DFT results

NpP2O6F2 [C2/m, monoclinic] / r2SCAN+rVV10 shifted to the HSE06 gap / absorption threshold for vertical transitions at α = 1 μm⁻¹: 3.86 eV / calculated blueshift of the absorption onset from the bandgap: 0.20 eV / absorption threshold for vertical transitions at α = 10 μm⁻¹: 5.57 eV / coefficient of direct absorption for 589 nm light: 0.00 per μm / limiting efficiency of a 0.5-micrometre-thick solar cell based on the direct absorption spectrum: 0.1 %
LaPSe [Pnma, orthorhombic] / r2SCAN+rVV10 / La 5d electron count per atom (filled states): 1.9 / La 4f electron count per atom (filled states): 0.2 / band center ε_4f − E_VBM of occupied La states: -1.65 eV / P 3p electron count per atom (filled states): 3.5 / Se 4p electron count per atom (filled states): 4.6 / band center ε_4p − E_VBM of occupied Se states: -2.32 eV
Ni2CuGa [P4/mmm, tetragonal] / DFT (r2SCAN) / imaginary dielectric function ε_2 (interband only) at 3 eV: 10 / imaginary dielectric function ε_2 (interband only) at 5 eV: 8.6
FeUI6 [C2/m] / hybrid DFT (HSE06) / calculated VBM–CBM gap: 2.50 eV
MgAl2TeS6 [C2/c] / r2SCAN shifted to the HSE06 gap / index of refraction for b-polarized light (589 nm): 2.83 / refractive index at 589 nm normal to the bc plane: 2.99 / c-axis refractive index at 589 nm: 3.06
Sc5Rh2Ga5 [Immm, orthorhombic] / DFT (r2SCAN) / Ga 4p electron count per atom (filled states): 2.5 / normalized first moment of the occupied Ga 4p projected density of states about E_F: -2.77 eV
In3Te [Imma, orthorhombic] / r2SCAN+rVV10 / σ_abs/V for a small spherical nanoparticle in water at λ = 400–700 nm: 11 μm²/μm³ / σ_abs/V for a small spherical nanoparticle in water at λ = 700–1350 nm: 4.4 μm²/μm³
CuMn3Cr8Se16 [R3m, rhombohedral] / DFT (r2SCAN) / closest Cu–Se contact distance: 2.42 Å / closest Mn–Se contact distance: 2.47 Å / closest Cr–Se contact distance: 2.53 Å
Y3InO [C2/c, monoclinic] / DFT (r2SCAN) (remark: metallic, and in good metals electrons carry most of the heat) / B/G ratio: 2.05 / longitudinal sound velocity v_L: 4.44 km s⁻¹ / transverse wave speed c_T: 2.41 km s⁻¹ / average sound velocity: 2.69 km s⁻¹ / Debye temperature θ_D: 278 K / κ_min: 0.62 W/m-K
Ni5Pt2Ga2 [C2/m] / DFT (r2SCAN) / platinum site moment: 0.11 μ_B
Rb2KNpSe4 [P2/m, monoclinic] / r2SCAN+rVV10 / band center ε_5f − E_VBM of occupied Np states: -1.01 eV / Se 4p electron count per atom (filled states): 4.7 / band center ε_4p − E_VBM of occupied Se states: -1.45 eV
Ba4Sb3 [I-43d, cubic] / r2SCAN+rVV10 / reflectance at a wavelength of 450 nm: 31 % / reflectance at a wavelength of 550 nm: 34 % / reflectance at a wavelength of 633 nm: 34 % / reflectance at a wavelength of 650 nm: 32 %
K2Mg5In3 [I4/mmm] / DFT (r2SCAN) / ΔH_f: -0.14 eV atom⁻¹
CuTi2O5 [C2/c] / r2SCAN+U / V/N: 10.6 Å³/atom
Sb10Se3 [R-3m, rhombohedral] / r2SCAN+rVV10 / shear modulus: 25.0 GPa / E-modulus: 61.6 GPa / Poisson ratio (ν): 0.23 / mass density: 6.31 g/cm³ / bulk modulus (K): 33.8 GPa / universal anisotropy: 2.8
LaPt5Sn2 [Immm, orthorhombic] / DFT (r2SCAN) / La 5d electron count per atom (filled states): 2.0 / normalized first moment of the occupied La 5d projected density of states about E_F: -2.85 eV / La 4f electron count per atom (filled states): 0.2 / normalized first moment of the occupied La 4f projected density of states about E_F: -2.08 eV / Pt 5d electron count per atom (filled states): 9.0 / normalized first moment of the occupied Pt 5d projected density of states about E_F: -3.30 eV